DFT results

With DFT-r2SCAN, we obtain for rhombohedral Sr-Sc-Sn compound Sr3ScSn6 (space group R-3c) a calculated Eg (with SOC) of 0.00 eV.

Calculations on monoclinic NiTiSnSe3 (nickel titanium tin selenide) (space group P2_1/m) with r2SCAN+rVV10 yield an interband part of Im ε(ω) at a photon energy of 3 eV of 12 and an interband part of Im ε(ω) at a photon energy of 5 eV of 8.7.

With DFT-r2SCAN, we obtain for cubic CaAg3Rh4O12 (calcium silver rhodium oxide) (space group Im-3) a free-carrier plasma energy without interband screening of 1.12 eV, an opaque-surface solar absorptance α_sol of 63 %, a fraction of daylight transmitted by a 10-nm-thick film of 43 % and a mean ε2 over 800–2500 nm (interband only, no Drude term) of 12.

Calculations on Y2CSe (space group P63/mmc) with DFT-r2SCAN yield a volume of 20.3 Å3/atom.

Calculations on monoclinic Sr-In-Sn compound Sr3In2Sn4 (space group C2/m) with DFT-r2SCAN yield a lightness in the CIE L*a*b* color space of 78, a CIELAB a* (+ red, − green) of 0.00, a b* coordinate in CIELAB colour space of -4 and a chroma C* of 4.

With DFT-r2SCAN, we obtain for the 119Sn Mössbauer resonance in tetragonal Ca-Ga-Sn compound CaGaSn2 (space group I4/mmm) a tin isomer shift referenced to SnO2 or CaSnO3 of 2.35 mm/s, an electric quadrupole splitting at the tin nucleus of 0.81 mm/s, an EFG Vzz (Sn) of -9.73 ×10²¹ V/m² and a Sn quadrupolar asymmetry parameter ηQ of 0.00.

Calculations on Cr4SbSe8 (space group R-3m) with DFT-r2SCAN yield a Cr 3d PDOS at EF (states/eV/Cr atom) of 0.33, a Sb 5s PDOS at EF (states/eV/Sb atom) of 0.027, a Sb 5p PDOS at EF (states/eV/Sb atom) of 0.094 and a Se 4p PDOS at EF (states/eV/Se atom) of 0.45.

Calculations on monoclinic YPt2B2 (yttrium platinum boride) (space group C2/c) with DFT-r2SCAN yield an interband part of Im ε(ω) at a photon energy of 3 eV of 10 and an interband part of Im ε(ω) at a photon energy of 5 eV of 8.2.

Calculations on orthorhombic Na4PbCl6 (sodium lead chloride) (space group Cmcm) with DFT-r2SCAN yield a number of electrons in occupied 6s states per Pb atom of 2.0, an occupied Pb 6s band center relative to the valence band maximum of -5.69 eV, a number of electrons in occupied 6p states per Pb atom of 1.2, a number of electrons in occupied 3p states per Cl atom of 5.7 and an occupied Cl 3p band center relative to the valence band maximum of -1.14 eV.

With DFT-r2SCAN, we obtain for tetragonal Mg-Zr-Ag compound Mg4ZrAg5 (space group P4/mmm) a magnetic moment at the Zr site of 0.48 μB.

With DFT-r2SCAN, we obtain for orthorhombic Mg-Rh-Au compound Mg2RhAu5 (space group Pbam) a lightness in the CIE L*a*b* color space of 82, a CIELAB a* (+ red, − green) of 3, a b* coordinate in CIELAB colour space of 0.00 and a chroma C* of 3.

Calculations on tetragonal LaNi2Ge2 (lanthanum nickel germanide) (space group I4/mmm) with DFT-r2SCAN yield an interband part of Im ε(ω) at a photon energy of 0.5 eV of 45, an interband part of Im ε(ω) at a photon energy of 0.75 eV of 23, an interband part of Im ε(ω) at a photon energy of 1 eV of 14, an interband part of Im ε(ω) at a photon energy of 1.25 eV of 11, an interband part of Im ε(ω) at a photon energy of 1.5 eV of 9.2 and an interband part of Im ε(ω) at a photon energy of 2 eV of 12.